Q: What does DFT-PBEsol give for CsCl-type InPd?
A: The density is 10.73 g/cm³, the average nearest-neighbor distance ⟨d_NN⟩ is 2.812 angstrom, the a is 3.247 angstrom and the average distance from the In site to its 8 nearest neighbors is 2.812 angstrom.
In experiments on it, a = 3.246 Å (CsCl type).

Q: What does DFT-PBEsol give for rock-salt thallium iodide?
A: The density is 6.782 g/cm³, the average nearest-neighbor distance ⟨d_NN⟩ is 3.436 angstrom, the a is 6.871 angstrom and the average distance from the I site to its 6 nearest neighbors is 3.436 angstrom.
Experiment gives TlI (Cmcm) a density of 7.09 g/cm³ (specific gravity).